| formula | space group | system | theory | nearest-neighbour Pt–Se distance, charge state +2 [Å] | nearest-neighbour Pt–Se distance, charge state +1 [Å] |
|---|---|---|---|---|---|
| wurtzite cadmium(II) selenide | #186 | Pt interstitial (Pt_i) | r2SCAN+rVV10 | 2.51 | 2.38 |